Simulation summary

formula	space group	method	result
orthorhombic sodium calcium niobium oxide (NaCaNb2O6)	Pmn2_1, No. 31	r²SCAN	cell volume per atom 12.0 A^3/atom
rhombohedral palladium bromide (PdBr2)	R-3, No. 148	AMSET without the carriers' screening of phonons (r²SCAN's bands fitted to HSE06's, with spin-orbit coupling)	polar optical phonon (POP) fraction of intrinsic electron scattering at 600 K 88 %; best-to-worst-axis S²σ ratio at 600 K from AMSET, at the electron concentration that maximizes the best-axis S²σ 1.5; n-type PF_max at 600 K (AMSET, best axis) 7.0 μW/(cm K²); electron conductivity σn at 600 K (10¹⁹ electrons/cm³, AMSET) 3 S/cm; AMSET-calculated mobility at 600 K for an electron concentration of 10¹⁹ cm⁻³ 2 cm2/V·s
orthorhombic SiAs2	-	r²SCAN's bands fitted to HSE06's (with spin-orbit coupling)	electronic band gap used (HSE06 hybrid functional, spin-orbit effects included) 1.50 eV
CdZnP4	Pc	HSEsol	ΔHf -0.21 eV per atom